First-principles data

Q: What does DFT-r2SCAN give for H_i migration along the (10-11) twin boundary of WC-structure TaN (remark: not checked against measurements)?
A: The migration barrier (along [1-210]) is 2.53 eV, the migration barrier (along [10-1-2]) is 3.31 eV, the migration barrier in the easiest direction minus the bulk's is 0.39 eV and the migration barrier in the easiest direction minus the bulk's, plus the segregation energy is -0.79 eV.

Task: estimate the optB86b-vdW on r²SCAN geometries result for vacancy-mediated In diffusion in ZrB2 (P6/mmm, hexagonal) (substitutional on the Zr site, paired with V_Zr) (remark: not checked against measurements; activation energies built on it missed their lab check).
Answer: migration barrier (within the (001) plane) 5.18 eV, upper bound on the migration barrier (in all three dimensions) 8.50 eV and top of the highest hop in which the guest moves (above the lowest guest-vacancy pair) 0.84 eV

Q: What does DFT-r2SCAN give for diffusion of the pair of substitutional P and a vacancy on Si sites in bulk C11b MoSi2 (remark: not checked against measurements)?
A: The migration barrier is 0.86 eV.

Task: estimate the RPBE result for diffusion of the pair of substitutional As and a vacancy on Si sites along the (112)[1-10] symmetric tilt grain boundary in C11b WSi2 (remark: not checked against measurements).
Answer: migration barrier (along [1-10]) 1.89 eV, migration barrier (along [11-1]) 2.61 eV, migration barrier in the easiest direction minus the bulk's 0.97 eV and migration barrier in the easiest direction minus the bulk's, plus the segregation energy -0.73 eV

Q: What does PBEsol on r²SCAN geometries give for Ir migration by the vacancy mechanism in ZrC (Fm-3m) (on Zr's site, paired with a vacancy of Zr) (remark: not checked against measurements; a lower path may be missing; activation energies built on it missed their lab check)?
A: The migration barrier (in all three dimensions) is 5.91 eV and the top of the highest hop in which the guest moves (above the lowest guest-vacancy pair) is 5.76 eV.

Task: estimate the DFT-r2SCAN result for vacancy-mediated Li diffusion in V2N (P-31m, trigonal) (on the V sublattice, in a pair with one V vacancy) (remark: not checked against measurements; a structure wasn't relaxed in its final electronic state; activation energies built on it missed their lab check).
Answer: migration barrier (within the (001) plane) 2.94 eV, upper bound on the migration barrier (in all three dimensions) 3.04 eV and top of the highest hop in which the guest moves (above the lowest guest-vacancy pair) 1.49 eV

Q: What does DFT-r2SCAN give for diffusion of the pair of substitutional S and a vacancy on Rh sites along the Σ5 (310)[001] symmetric tilt grain boundary in CsCl-type RhAl (remark: not checked against measurements; a path might leave an antisite behind)?
A: The migration barrier (along [1-30]) is 4.92 eV, the migration barrier in the easiest direction minus the bulk's is -1.41 eV and the migration barrier in the easiest direction minus the bulk's, plus the segregation energy is -3.97 eV.

Q: What does DFT-r2SCAN give for Cr_i migration in Nb (Im-3m, cubic) (remark: not checked against measurements; activation energies built on it missed their lab check)?
A: The migration barrier (in all three dimensions) is 0.13 eV.

Q: What does RPBE give for diffusion of the pair of substitutional Mg and a vacancy on Si sites along the (110) twin boundary in MnP-type NiSi (remark: not checked against measurements)?
A: The migration barrier (along [001]) is 1.74 eV, the migration barrier (along [1-10]) is 1.74 eV, the migration barrier in the easiest direction minus the bulk's is 0.50 eV and the migration barrier in the easiest direction minus the bulk's, plus the segregation energy is -0.60 eV.

Q: What does PBEsol on r²SCAN geometries give for Ti_i migration in IrO2 (P4_2/mnm, tetragonal) (remark: not checked against measurements; a structure wasn't relaxed in its final electronic state)?
A: The migration barrier (along [001]) is 0.11 eV, the migration barrier (in all three dimensions) is 1.51 eV and the solution energy at the highest saddle (against bulk Ti) is -1.40 eV.

Q: What does DFT-PBEsol give for diffusion of the pair of substitutional Ge and a vacancy on Ru sites in bulk CsCl-type RuAl (remark: not checked against measurements)?
A: The migration barrier is 2.52 eV.

Task: estimate the PBEsol on r²SCAN geometries result for Na_i migration in HfB2 (P6/mmm, hexagonal) (remark: not checked against measurements).
Answer: migration barrier (within the (001) plane) 0.74 eV and migration barrier (in all three dimensions) 2.22 eV

Task: estimate the RPBE on r²SCAN geometries result for vacancy-mediated Cd diffusion in TiTaN2 (I4_1/amd, tetragonal) (ordered compound, not a random alloy, X_N–V_N pair (X = migrating atom)) (remark: not checked against measurements; activation energies built on it missed their lab check).
Answer: migration barrier (along [010]) 2.30 eV, upper bound on the migration barrier (in all three dimensions) 2.37 eV and top of the highest hop in which the guest moves (above the lowest guest-vacancy pair) 1.50 eV

Q: What does RPBE on r²SCAN geometries give for vacancy-mediated Si diffusion in Ru2Al3 (I4/mmm, tetragonal) (substitutional on the Al site, paired with V_Al) (remark: not checked against measurements; activation energies built on it missed their lab check)?
A: The migration barrier (within the (001) plane) is 1.20 eV, the upper bound on the migration barrier (in all three dimensions) is 3.14 eV and the top of the highest hop in which the guest moves (above the lowest guest-vacancy pair) is 1.20 eV.

Task: estimate the DFT-r2SCAN result for vacancy-mediated Y diffusion in Ti2N (P4_2/mnm, tetragonal) (substitutional on the Ti site, paired with V_Ti) (remark: not checked against measurements; activation energies built on it missed their lab check).
Answer: migration barrier (along [001]) 2.47 eV, upper bound on the migration barrier (in all three dimensions) 2.60 eV and top of the highest hop in which the guest moves (above the lowest guest-vacancy pair) 1.05 eV

Task: estimate the DFT-r2SCAN result for diffusion of the pair of substitutional S and a vacancy on Al sites along the coincidence interface of Al3Sc(111) with Ti(0001) (1:4 interface supercell, azimuthal rotation 0°, misfit strain of -1.6% and -1.6% taken up by Ti) (remark: this method missed its lab check; an idealized interface).
Answer: migration barrier (along [10-1]) 1.50 eV, migration barrier (along [-12-1]) 1.50 eV, migration barrier in the easiest direction minus the bulk's 0.09 eV and migration barrier in the easiest direction minus the bulk's, plus the segregation energy -0.86 eV